Computed values

crystal; symmetry; functional; result
Au4InBi; R3; PBEsol; "lattice constant a 5.561 Å; lattice constant c 13.67 Å; density 15.13 g/cm³; mean distance to the nearest neighbour 2.866 Å; shortest distance from Au to its first shell of neighbours 2.808 Å"
CrNiAl; No. 38; PBE; "lattice constant a 7.864 Å; lattice constant b 4.935 Å; lattice constant c 8.144 Å"